Computed values

formula	symmetry	theory	result
Ir5Cr2Mo	No. 42	r²SCAN	elastic stiffness constant C44 113 GPa; elastic stiffness constant C55 177 GPa; elastic stiffness constant C66 156 GPa
C16H23N3O6	No. 1	r2SCAN with spin–orbit coupling	r²SCAN bandgap including SOC 2.85 eV
Fe10W2Y	No. 71	r²SCAN	magnitude of the Y spin magnetic moment with spin-orbit coupling 0.30 Bohr magnetons; magnitude of the W spin magnetic moment with spin-orbit coupling 0.37 Bohr magnetons; net spin magnetisation including spin-orbit coupling 23.20 μB per formula unit
Ir4RhLa8	No. 166	r²SCAN	volume scaling exponent of the magnetic moment -3.66; bulk modulus −V(∂P/∂V) 40.1 GPa